r2SCAN+rVV10 run on cubic ZrIr3(110)/cubic BP(110) finished: shortest distance across = 2.08 Å, interface dipole = -0.71 eV
r2SCAN+rVV10 run on hexagonal PtSn(10-10)/tetragonal Mn2Au(103) finished: work of separation = 2.17 J/m², shortest distance across = 2.61 Å, contact potential = 0.07 eV
r2SCAN+rVV10 run on C15 ZrW2(100)/tetragonal Cu2HgGeS4(001) finished: shortest distance across = 2.38 Å, interface dipole = -1.41 eV
r2SCAN+rVV10 run on tetragonal Fe2B(001)/rhombohedral Sb2Te3(0001) finished: shortest distance across = 2.57 Å, interface dipole = 0.26 eV